Calculated properties

According to DFT (PBE), Co$_3$Cu (space group P$\bar{6}$m2) (+3.38% shear strain between [1-100] and [0001]) has a magnetization M of 1.25 μ_B/atom. According to DFT (PBE), PtRu$_9$ (space group P$\bar{6}$m2) (-1.5% biaxial strain in the (10-10) plane) has a calculated E$_g$ of 0.00 eV.